Compound & Space group & System & Theory & Remark & Result \\
\hline
the gas-phase protolysis ZrF4 + HI → ZrF3I + HF & - & - & transition-state theory with Eckart tunneling on CCSD(T)//ωB97X-D3(BJ) & the same calculation in ωB97M-V missed its lab check on rates; its basis overbinds saddles with such heavy atoms, so the barrier is probably too low & log10 of the rate constant in cm³ molecule⁻¹ s⁻¹ (100 °C, high-pressure limit) -17.2; log10 of the rate constant in cm³ molecule⁻¹ s⁻¹ (200 °C, high-pressure limit) -16.3; log10 of the rate constant in cm³ molecule⁻¹ s⁻¹ (300 °C, high-pressure limit) -15.6; log10 of the rate constant in cm³ molecule⁻¹ s⁻¹ (400 °C, high-pressure limit) -15.1 \\
HfCo$_{2}$Si$_{2}$ & I4/mmm, no. 139 & (110) surface orientation, in-plane transport direction orthogonal to [1$\bar{1}$0], no grain boundaries, purely diffuse surface scattering & r2SCAN + a Boltzmann size-effect model & not checked against measurements; its bulk resistivity comes from a calculation that missed its lab check & square-wire resistivity at 295 K (5 nm wide) 20.9 μΩ cm; square-wire resistivity at 295 K (10 nm wide) 14.2 μΩ cm; square-wire resistivity at 295 K (20 nm wide) 10.7 μΩ cm \\
InGaZnO$_{4}$ in a low-density amorphous state at 5.24 g/cm³ & - & O atom (bonded to 1 In and 3 Zn; to 2 In and 2 Zn without the defect; 3.93 Å from the defect) at an O vacancy (charge +2; the missing O was bonded to 1 In, 1 Ga and 1 Zn; nearest metals In at 2.2 Å, Zn at 2.2 Å, Ga at 2.8 Å, Zn at 3.1 Å and In at 3.5 Å) & r2SCAN & such values missed their lab check; a learned potential made the glass; includes a lasting rearrangement of the glass & quadrupole coupling C_Q of ¹⁷O -3.18 MHz; field-gradient asymmetry η 0.39 \\
Mo & Im$\bar{3}$m, no. 229 & isolated 1.73 nm thick (100) slab, 11 ML, T = 300 K, I ∥ [001], atomic-sphere projection & r2SCAN & - & share of the ballistic conductance (layer 1 from the top) 20.7 %; share of the ballistic conductance (layer 2 from the top) 4.7 %; share of the ballistic conductance (layer 3 from the top) 8.9 %; share of the ballistic conductance (layer 4 from the top) 5.2 %; share of the ballistic conductance (layer 5 from the top) 7.9 %; share of the ballistic conductance (layer 6 from the top) 5.2 % \\
CO on CoSi$_{2}$(111) with Si termination and an Co precoverage of 2.7 per nm² & - & cell cross-section 1.12 nm^2 & r2SCAN+rVV10//rev-vdW-DF2 & the same calculation in rev-vdW-DF2 missed its lab check on clean surfaces; may include the slab's own magnetism; the program warned about an electronic state & adsorption energy (negative if bound) -1.98 eV; change in adsorption energy from the clean surface (positive if weaker) -0.23 eV \\
diamond cubic Si & Fd$\bar{3}$m, no. 227 & tin substitutional neighboring hydrogen at an interstitial site ($\mathrm{Sn_{Si}}$–$\mathrm{H_{i}}$), charge 0, spin 1/2, about C3v symmetry, nucleus: Si with 4 Si at 2.34 to 2.36 Å and 1 H at 2.69 Å, 3.84 Å from the atom with the most spin, mean of 3 alike & PBEsol on HSE06 geometries & this charge is never the stable one; sensitive to the k-mesh & net spin on the atom (in its Voronoi cell) 0.025 electrons \\
amorphous Ga-Zn-O with Ga:Zn = 2:1 & - & O atom (neighbours Ga at 1.90 Å (which has 4 O), Ga at 1.91 Å (3 O), Ga at 1.94 Å (4 O); 2.68 Å from the defect) at an O vacancy holding one H (charge 0; as H on metal; the missing O was bonded to 2 Ga and 1 Zn; nearest metals Zn at 1.9 Å, Ga at 2.0 Å, Ga at 2.5 Å, Ga at 2.7 Å and Ga at 3.2 Å) & LAK on r2SCAN geometries & not checked against measurements; a learned potential made the glass; this form is never the stable one in HSE06 & isotropic ¹⁷O hyperfine coupling -73.0 MHz; principal ¹⁷O hyperfine value (smallest in size) -59.0 MHz; principal ¹⁷O hyperfine value (middle in size) -59.0 MHz; principal ¹⁷O hyperfine value (largest in size) -100 MHz \\
the reaction CH2C(C)CH* → CH2CC* + CH* on Ru(10-11) & - & - & harmonic transition-state theory on RPBE//rev-vdW-DF2 & - & log10 of the forward rate constant in s⁻¹ (200 °C) 6.5; log10 of the forward rate constant in s⁻¹ (300 °C) 7.7; log10 of the forward rate constant in s⁻¹ (400 °C) 8.5; log10 of the backward rate constant in s⁻¹ (300 °C, per site at unit coverages) -0.6 \\
an O vacancy in amorphous In-Zn oxide (In:Zn = 1:5) & - & 150-atom sample no. 5 & HSE06 (relaxed in HSE06) & a learned potential made the glass; not checked against measurements; the highest saddle's energy is only estimated & long-range migration barrier from the deepest site (charge +2) 1.46 eV \\
phosphosilicate glass (PSG) with P:Si = 1:8 (Si$_{32}$P$_{4}$O$_{74}$ model) & - & reaction Si-O + HCl → Si-Cl + H-O of one molecule with one Si-O bond, one typical bond, r = 1.62 Å, θ(Si–O–Si) = 141°, nearest neighbors of attacked Si: 4 O, of leaving O: 2 Si & transition-state theory on r2SCAN+rVV10 & not checked against measurements; the glass is a bond-switching model; other bonds change too; the highest of 2 saddles; rough, as the saddle's unstable mode wasn't resolved; no tunnelling or back reaction & log10 of the prefactor in s⁻¹ (including the zero-point term, 900 °C) 12.6 \\
tetragonal (P42/nmc) Hf0.5Zr0.5O2 with Gd on 6.25% of the cation sites and compensating vacancies on 1.56% of the O sites & - & clamped to the polar phase's (111) plane at +2% biaxial strain, in its own lowest orientation, one quasi-random Hf15Zr15Gd2O63 cell & r2SCAN+rVV10 & the tetragonal cell is distorted, and is tetragonal only on average & mean Bader charge of Gd 2.22 e; mean Bader charge of Hf 2.72 e; mean Bader charge of Zr 2.70 e; mean Bader charge of O -1.36 e \\
gas-phase dissociative ionization e⁻ + Cu(acac)(C2H4) → Cu(acac)⁺ + C2H4 + 2 e⁻ & - & acac: acetylacetonato & B2GP-PLYP-D3(BJ)//ωB97X-D3(BJ) & not checked against measurements; the double hybrid and the other functionals disagree & thermochemical threshold energy at 0 K 10.12 eV \\
gas-phase reaction Hf(CH3O)(MeCp)2(CH3) → Hf(CH3O)(MeCp)2 + CH3 & - & - & a collision-limit estimate on r2SCAN-D4//PBE0-D3(BJ) with Lindemann falloff & not checked against measurements & log10 of an upper bound on the rate constant in s⁻¹ (300 °C, in 100 Pa of N2) -4.2 \\
the gas-phase ion-pair formation e⁻ + GaH2(OiPr) → GaH2⁻ + OiPr⁺ (rearranged) + e⁻ & - & - & r2SCAN-D4//ωB97X-D3(BJ) & not checked against measurements & thermochemical threshold energy at 0 K 8.47 eV \\
HfZrO$_{4}$ & Pc, no. 7 & hydrogen at an interstitial site neighboring hydrogen at an interstitial site ($\mathrm{H_{i}}$–$\mathrm{H_{i}}$), chemically ordered alloy, most stable configuration at every charge state & DD-r2SCAN & not checked against measurements & lowest principal value of the elastic dipole (positive if it expands the crystal) (charge -2, Fermi level at the valence band top) -2.8 eV; middle principal value of the elastic dipole (positive if it expands the crystal) (charge -2, Fermi level at the valence band top) 10.7 eV; highest principal value of the elastic dipole (positive if it expands the crystal) (charge -2, Fermi level at the valence band top) 18.8 eV \\
one Cd atom on free-standing monolayer h-BN with a 21.8° tilt boundary of pentagons and heptagons, with B-B bonds & - & - & HSE06+rVV10 on r2SCAN+rVV10 geometries & the same calculation in r2SCAN+rVV10 missed its lab check & binding energy (at its deepest site, against the free atom, positive if bound) 0.20 eV; energy relative to the free atom (at the transition state for passing through) 7.45 eV; energy relative to an adatom on the pristine sheet (at its deepest site) -0.04 eV; energy relative to an adatom on the pristine sheet (at the transition state for passing through) 7.62 eV \\
a-SiO$_{2}$ with a surface OH coverage of 4.1 per nm² & - & reaction [C5H13O2Si]* + Ru(PhEt)(Et-chd) → [C5H13O2Si]Ru(PhEt)* + Et-chd (Ru(PhEt)(Et-chd) = (1-ethyl-1,4-cyclohexadiene)(ethylbenzene)ruthenium) at a full inhibitor layer of trimethoxy(propyl)silane (bound by Si(nPr)(OMe)3 + H* → SiC5H13O2* + CH4O; 2.8 per nm²), surface cell area 1.45 nm², p = 10 Pa & transition-state theory on r2SCAN+rVV10 & not checked against measurements; crowded by its periodic images; from a constrained structure, not a true saddle; one patch of a glass that a learned potential made; the constraint may raise the top; the slab has a lower form; the true top may be higher; with estimated vibrations & log10 of the net rate per site in s⁻¹, ignoring competing reactions (150 °C) -31.8; log10 of the net rate per site in s⁻¹, ignoring competing reactions (250 °C) -26.1; log10 of the net rate per site in s⁻¹, ignoring competing reactions (350 °C) -22.3 \\
transition state of the gas-phase reaction Hf(CH3O)(MeCp)2(CH3) + HOSiH2OSiH2OH → Hf(OSiH2OSiH2OH)(CH3O)(MeCp)(CH3) + MeCpH & - & singlet path; second reactant: a molecular model of a pair of neighbouring silanols; surface modeled: silica; MeCpH: 1-methylcyclopentadiene & ωB97X-D3(BJ) & - & H-C distance (forming bond) 1.37 Å; H-C Mayer bond order (forming bond) 0.49 \\
Si-N bond-breaking reaction in wet etching of silicon nitride by aqueous HF plus H$_{3}$O⁺ (cluster model Si(NHSiH$_{3}$)$_{2}$(OH)-NHSiH$_{3}$) & - & 3 additional explicit water molecules, 1 M preassociated etchant, alternative associative pathway, not the lowest path found & LC-ωPBE-D3(BJ)/SMD//B3LYP-D4 & this method missed its lab check; ωB97M-V's Si-N barriers are far below those from measured etch rates & Gibbs energy barrier at 25 °C (largest rise from the reactants or any minimum reached first) 38.4 kJ/mol \\
an O vacancy holding one H in amorphous In-Ga-Zn oxide (In:Ga:Zn = 1:1:2) & - & mean over sites & HISS & a learned potential made the glass; not checked against measurements; some of its traps are shallow in r2SCAN, and may ionise in a larger cell & transition level below conduction band (+1/-1) -0.29 eV; transition level below conduction band (+1/-1, after any downhill hop at each charge) -0.40 eV \\
monoclinic (P21/c) HfO2 with Y on 6.25% of the cation sites and compensating vacancies on 1.56% of the O sites & - & clamped to the polar phase's (111) plane at +2% biaxial strain, in its own lowest orientation, one quasi-random Hf30Y2O63 cell & r2SCAN+rVV10 & - & mean Born effective charge of Y 3.96 e; mean Born effective charge of Hf 5.12 e; mean Born effective charge of O -2.56 e \\
In-site Sn in free-standing InSe single layer & - & - & HSE06 & such values missed their lab check & transition level above valence band (+1/0) 1.72 eV; transition level below conduction band (+1/0) 0.55 eV; transition level relative to the vacuum level (+1/0) -4.71 eV; transition level above valence band (0/-1) 2.14 eV; transition level below conduction band (0/-1) 0.13 eV; transition level relative to the vacuum level (0/-1) -4.30 eV \\
a-HfO$_{2}$ with a surface OH coverage of 6.7 per nm² & - & reaction O-H* + HfCp(NMe2)3 → O-Hf(C5H5)(NMe2)2* + HNMe2 (HfCp(NMe2)3 = (cyclopentadienyl)tris(dimethylamido)hafnium) at a full inhibitor layer of ethanol (bound by EtOH + OH* → C2H5O* + H2O; 5.9 per nm²), surface cell area 1.19 nm², p = 10 Pa & transition-state theory on ωB97M-V//r2SCAN+rVV10 & not checked against measurements; a surface atom is drawn up, over an unknown barrier; an unconfirmed saddle; one patch of a glass that a learned potential made; with estimated vibrations & log10 of the net rate per site in s⁻¹, ignoring competing reactions (150 °C) -26.3; log10 of the net rate per site in s⁻¹, ignoring competing reactions (250 °C) -22.7; log10 of the net rate per site in s⁻¹, ignoring competing reactions (350 °C) -20.2 \\
interstitial K atom in borosilicate glass with a B:Si ratio of 4:15 & - & defect charge +1, E$_{F}$ at mid-gap, mean over cells (lowest-energy site in each) & HSE06 on r2SCAN geometries & not checked against measurements; the glass is a bond-switching model & solution energy (against a free K atom) -3.33 eV \\